r2SCAN+rVV10 predicts that rhombohedral LaTlS2 in No. 166 has a DOS effective mass m_d* of the conduction band of 5.5 m_0, a conduction-band effective DOS at 300 K of 3.3e+20 cm⁻³, an energy offset of the second conduction band from the first of 0.11 eV, a hole effective mass m_h* of 0.45 m_0, a hole density-of-states effective mass of 0.46 m_0 and a 300 K effective density of valence-band states N_V of 7.8e+18 cm⁻³.

DFT-r2SCAN gives BaAg2Au4 in I4/mmm a product of resistivity and electron mean free path along the least favourable axis of 23.0 ×10⁻¹⁶ Ω m².

r2SCAN+rVV10 shifted to the HSE06 gap gives orthorhombic C8N2F4 in No. 19 a refractive index n along [100] at λ = 589 nm of 1.96, a refractive index at 589 nm for light polarized along b of 1.82 and a c-axis refractive index at 589 nm of 1.76.

DFT-r2SCAN gives tetragonal Ni3MgY2Ge4 in No. 115 an Y-4d N(E_F) per eV per Y atom of 0.39, a Ni-3d N(E_F) per eV per Ni atom of 0.45, a Ge-4s N(E_F) per eV per Ge atom of 0.043 and a Ge-4p N(E_F) per eV per Ge atom of 0.27.

DFT-r2SCAN predicts that rhombohedral AuCu8Se6 in No. 148 has an optical dielectric constant (real part, 633 nm) of 7.5 and an ε_2 at 633 nm of 8.3.

DFT-HSE06 gives Rb2NaZn2F7 in I4/mmm a calculated bandgap of 6.37 eV.

DFT-r2SCAN gives orthorhombic Pt4LaSi in No. 63 an optical dielectric constant (real part, 633 nm) of 1.8 and an ε_2 at 633 nm of 23.

DFT-HSE06 predicts that monoclinic VGa2Cl8 in No. 15 has a calculated bandgap of 3.80 eV.